First-principles data

With PET-OMat-S (machine-learned potential), we obtain for Si$_6$CN$_7$ (space group Pm) (pair in the far arrangement) a pair interaction energy E$_{int}$ (negative values indicate attraction) of 0.112 eV.